| crystal | symmetry | functional | remark | mixing enthalpy with respect to I4/mmm Na3H2At and I4/mmm Li3H2At [meV per atom] |
|---|---|---|---|---|
| Li5NaH4At2 | C222, No. 21 | HSE06 | doubtful: it includes the strain energy of another functional's geometry | 6.756 |